DFT results

Within DFT-r2SCAN, a Ca–B defect pair (Ca_{Ga}–B_{Ga}) in gallium(III) nitride (charge -1, Cs symmetry, local vibrational mode: the 4th highest of 8 found about its light atoms, mostly of atoms other than the defect's B) (remark: the structure may be metastable in r2SCAN; may lie within the host's longitudinal optical band) is found to have a fraction of the mode's kinetic energy on one N atom 1.46 Å from the defect B atom of 0.32, a mode kinetic energy fraction on N at 1.56 Å from the defect B atom (higher value of 2 such neighbors) of 0.14, a fraction of the mode's kinetic energy on an N atom 1.56 Å from the defect's B (smaller fraction of 2 such atoms) of 0.13, a fraction of the mode's kinetic energy on a nearby N atom (larger contribution of 2 such atoms) of 0.12 and a fractional contribution of a nearby nitrogen atom to the kinetic energy of the mode (lesser of 2 such contributions) of 0.08.